Calculated properties

crystal	space group	case	method	cubic-to-harmonic force ratio in percent at classical thermal displacements	four-phonon percentage of the total scattering rate of heat-carrying phonons
tantalum(IV) oxide (TaO2)	I4_1/a	at T = 600 K	r²SCAN	22	9